According to DFT (r2SCAN), Ho11Ni4Al9 [Cmmm] has a ħω_p (r²SCAN) of 2.60 eV, a r2SCAN square-wire resistivity ρ (w = 8 nm, T = 300 K) of 33.6 micro-ohm cm, an electrical resistivity due to phonon scattering at 77 K, calculated with Ziman's formula and the r2SCAN functional of 9.18 micro-ohm cm, a τ_Drude (300 K, r2SCAN) of 13.3 fs, a relative temperature coefficient of the electron-phonon resistivity, d(ln ρ)/dT, at 300 K of 0.360 % per K and a ρ_max/ρ_min over crystal directions in r2SCAN of 5.67.
According to DFT (r2SCAN), AlTi₂C MAX phase [#194] has a ħω_p (r²SCAN) of 3.95 eV, a r2SCAN square-wire resistivity ρ (w = 8 nm, T = 300 K) of 16.8 micro-ohm cm, an electrical resistivity due to phonon scattering at 77 K, calculated with Ziman's formula and the r2SCAN functional of 0.66 micro-ohm cm, a τ_Drude (300 K, r2SCAN) of 28.1 fs, a r2SCAN relative temperature coefficient of the electron-phonon resistivity, d(ln ρ)/dT, at 300 K of 0.449 % per K and a ρ_max/ρ_min over crystal directions in r2SCAN of 3.95.
According to DFT (r2SCAN), cubic Zr₄BN₃ [#221] has a ħω_p (r²SCAN) of 5.38 eV, a r2SCAN square-wire resistivity ρ (w = 8 nm, T = 300 K) of 34.9 micro-ohm cm, an electrical resistivity due to phonon scattering at 77 K, calculated with Ziman's formula and the r2SCAN functional of 2.11 micro-ohm cm, a τ_Drude (300 K, r2SCAN) of 7.3 fs, a r2SCAN relative temperature coefficient of the electron-phonon resistivity, d(ln ρ)/dT, at 300 K of 0.441 % per K and a ρ_max/ρ_min over crystal directions in r2SCAN of 1.00.
At the DFT (r2SCAN) level, orthorhombic Ti₃AsN [#63] shows a ħω_p (r²SCAN) of 2.81 eV, a r2SCAN square-wire resistivity ρ (w = 8 nm, T = 300 K) of 51.1 micro-ohm cm, an electrical resistivity due to phonon scattering at 77 K, calculated with Ziman's formula and the r2SCAN functional of 3.85 micro-ohm cm, a τ_Drude (300 K, r2SCAN) of 13.7 fs, a r2SCAN relative temperature coefficient of the electron-phonon resistivity, d(ln ρ)/dT, at 300 K of 0.418 % per K and a ρ_max/ρ_min over crystal directions in r2SCAN of 2.13.